Computed values

[r2SCAN meta-GGA] (0001)-oriented Mg2P7Br surface (P-31m): E_surf = 0.01 J/m2
[r2SCAN meta-GGA] (010)-oriented Pt8Al surface (Cmmm): E_surf = 1.89 J/m2
[r2SCAN meta-GGA] (010)-oriented Ag2BiBrClF3 surface (P-1) (remark: perhaps lowered by a distortion): E_surf = 0.25 J/m2
[r2SCAN meta-GGA] (110)-oriented Tl2PdSnSe4 surface (I4/mcm): E_surf = 0.16 J/m2
[r²SCAN+rVV10] (001)-oriented CsPa3O2N4 surface (P4/mmm): E_surf = 0.42 J/m2
[r²SCAN+D4] (0001)-oriented BiV2Te3I surface (P3m1): E_surf = 0.10 J/m2
[r2SCAN meta-GGA] TaMnAl (Cmcm), (010) surface: E_surf = 2.44 J/m2
[r2SCAN meta-GGA] (11-21)-oriented MgHf3B8 surface (P6/mmm): E_surf = 2.93 J/m2
[r²SCAN+rVV10] (310)-oriented Ac4Si3 surface (I-43d): E_surf = 1.09 J/m2
[r²SCAN+rVV10] Tl2WO4 (C2/m), (20-1) surface: E_surf = 0.23 J/m2
[r2SCAN meta-GGA] (110)-oriented Cd2Cr3IrS8 surface (P4_332) (remark: may be polar): E_surf = 0.99 J/m2
[r2SCAN meta-GGA] Sc2CuAu (Fm-3m), (111) surface: E_surf = 1.39 J/m2
[r2SCAN meta-GGA] (211)-oriented SrGa2S4 surface (Fddd): E_surf = 0.49 J/m2
[r2SCAN meta-GGA] (331)-oriented ScRu2Al surface (Fm-3m): E_surf = 2.15 J/m2
[r²SCAN+D4] (1-10)-oriented H2BPO5 surface (P1): E_surf = 0.78 J/m2
[r²SCAN+rVV10] (110)-oriented Ba11Bi4Te5 surface (Cc): E_surf = 0.52 J/m2